LuCo₂P (Cmcm, #63) by DFT (PBE) -> D_calc 9.45 g/cc, crystal binding energy relative to isolated atoms 5.24 eV per atom, DOS(EF) 0.70 per eV per atom
CsCuO (Cmcm, #63) by r²SCAN+rVV10 -> K0 24 GPa
calcite-type chromium orthoborate by DFT (PBE) -> E_f -2.16 eV per atom
LiTi₄MnBi₂ (I4/mcm, #140) by DFT (r2SCAN) (remark: the magnetic order is undecided) -> max. atomic moment 2.26 Bohr magnetons, μ_0M_s 0.00 T, abs(P(EF)) 0.0 %, energy gain of the FM state over the most stable alternative spin configuration -1 meV per magnetic atom
Ag₂SrGeO₄ (I222, #23) by hybrid DFT (HSE06) -> theoretical band gap 1.10 eV
Li₇Mn₇Ni₆Ge₇ (R3, #146) by DFT (r2SCAN) -> E_f -0.30 eV per atom
YCuIn (P6̄2m, #189), ISPIN = 1 by DFT (r2SCAN) -> E_f -0.50 eV per atom
Hf₂Ni (I4/mcm, #140) by DFT (r2SCAN) -> K0 139 GPa
Ca₃NF₃ (Pm3̄m, #221) by DFT (r2SCAN) -> net magnetic moment μ 0.00 μB/atom
Cs₂NiSb₂ (Pnma, #62) by DFT (r2SCAN) -> D_calc 4.68 g/cc, formation energy with respect to competing phases 63 meV per atom, crystal binding energy relative to isolated atoms 2.65 eV per atom
Mn₂F₃ (P3̄1m, #162) by r²SCAN+U -> volume 18.4 Å^3/atom
BaEuAl4O8 (P-31m) by DFT (r2SCAN) (remark: the magnetic order is undecided) -> max. atomic moment 6.79 Bohr magnetons, μ_0M_s 0.43 T, energy gain of the FM state over the most stable alternative spin configuration 0.0 meV per magnetic atom
SrSbAs2 (C2/m) by DFT (r2SCAN) -> D_calc 5.34 g/cc, formation energy with respect to competing phases 7 meV per atom, crystal binding energy relative to isolated atoms 3.21 eV per atom, DOS(EF) 0.044 per eV per atom
NbReOs₂ (Cmcm, #63), (010) slab by DFT (r2SCAN) -> vacuum work function 4.96 eV
HS2O4Cl3 (P-1) by r²SCAN+D4 -> net magnetic moment μ 0.00 μB/atom
RbAuF3 (Pm-3m) by DFT (r2SCAN) -> net magnetic moment μ 0.00 μB/atom